We ran harmonic transition-state theory on r2SCAN+rVV10//rev-vdW-DF2 on the reaction Rh(acac)(CO)2* → Rh(acac)(CO)* + CO* on Si-terminated MnP-type RhSi(011) (axes b < a < c) (acac: acetylacetonate) (remark: the same calculation in rev-vdW-DF2 missed its lab check on barriers; a lower path, on which other bonds change too, may exist) and found that its log10 of the forward rate constant in s⁻¹ at 200 °C is 2.6, its log10 of the forward rate constant in s⁻¹ at 300 °C is 4.4, its log10 of the forward rate constant in s⁻¹ at 400 °C is 5.8, its log10 of the site-normalized backward rate constant in s⁻¹ at unit coverages, 300 °C is 2.1 and its base-10 logarithm of the reactive sticking coefficient at 300 °C is 0.0.
We ran harmonic transition-state theory on r2SCAN+rVV10//rev-vdW-DF2 on the CH2C* + O* → CHC* + OH* step on the (211) surface of Rh (remark: the same calculation in rev-vdW-DF2 missed its lab check on barriers; the slab's lower magnetic state isn't used) and found that its common logarithm of the rate constant of the forward reaction in s⁻¹ per site, at 200 °C and unit coverages is 0.5, its common logarithm of the rate constant of the forward reaction in s⁻¹ per site, at 300 °C and unit coverages is 2.7, its common logarithm of the rate constant of the forward reaction in s⁻¹ per site, at 400 °C and unit coverages is 4.2 and its log10 of the site-normalized backward rate constant in s⁻¹ at unit coverages, 300 °C is -3.5.
We ran harmonic transition-state theory on optB88-vdW//rev-vdW-DF2 on MoO2(C2H5)Cl* dissociation to MoO2(C2H4)Cl* + H* at the (110) surface of molybdenum (remark: the same calculation in rev-vdW-DF2 missed its lab check on barriers) and found that its log10 of the forward rate constant in s⁻¹ at 200 °C is 6.0, its log10 of the forward rate constant in s⁻¹ at 300 °C is 7.2, its log10 of the forward rate constant in s⁻¹ at 400 °C is 8.0 and its log10 of the site-normalized backward rate constant in s⁻¹ at unit coverages, 300 °C is 1.6.
We ran harmonic transition-state theory on RPBE//rev-vdW-DF2 on the reaction Ru(cymene)(chd)* → Ru(cyclo[C(CH(CH3)2)CHCHC(CH2)CHCH])(chd)* + H* on Ru(0001) precovered with 10.1 H per nm² (1.59 nm² cell, chd: 1,3-cyclohexadiene, cymene: p-cymene) (remark: the search may have missed a lower arrangement of the layer; may be too fast, as any rise to the separated fragments isn't counted; the reactant is unbound in this method, so this means little) and found that its log10 of the forward rate constant in s⁻¹ at 200 °C is 10.5, its log10 of the forward rate constant in s⁻¹ at 300 °C is 10.9 and its log10 of the forward rate constant in s⁻¹ at 400 °C is 11.3.
When the elementary step Ir(CH2CHCH2)(CO)* + * → Ir(CO)* + CH2CHCH2* on Ir(211) is calculated with harmonic transition-state theory on rev-vdW-DF2 (remark: this method missed its lab check on barriers), the log10 of the forward rate constant in s⁻¹ at 200 °C is 11.3, the log10 of the forward rate constant in s⁻¹ at 300 °C is 11.5, the log10 of the forward rate constant in s⁻¹ at 400 °C is 11.7 and the log10 of the site-normalized backward rate constant in s⁻¹ at unit coverages, 300 °C is 8.0.
We ran harmonic transition-state theory on r2SCAN+rVV10//rev-vdW-DF2 on the dissociation of adsorbed Al(CH3CH(CH2)CH3)(acac) into adsorbed Al(CH3CH(CH2)CH3) and adsorbed acac on the Al/Ni-terminated NiAl(110) surface (acac: acetylacetonate) (remark: the same calculation in rev-vdW-DF2 missed its lab check on barriers; DFT didn't follow the whole path) and found that its log10 of the forward rate constant in s⁻¹ at 200 °C is 0.7, its log10 of the forward rate constant in s⁻¹ at 300 °C is 2.7, its log10 of the forward rate constant in s⁻¹ at 400 °C is 4.2 and its log10 of the site-normalized backward rate constant in s⁻¹ at unit coverages, 300 °C is 10.1.
We ran harmonic transition-state theory on r2SCAN+rVV10//rev-vdW-DF2 on the reaction Ti(N(CH3)2)(Cp)* → Ti(N(CH3)2)* + (Cp)* on Si-terminated C49-TiSi2(021) (axes a < c < b) (remark: the same calculation in rev-vdW-DF2 missed its lab check on barriers) and found that its log10 of the forward rate constant in s⁻¹ at 200 °C is -2.0, its log10 of the forward rate constant in s⁻¹ at 300 °C is 0.9, its log10 of the forward rate constant in s⁻¹ at 400 °C is 3.0 and its log10 of the site-normalized backward rate constant in s⁻¹ at unit coverages, 300 °C is 6.8.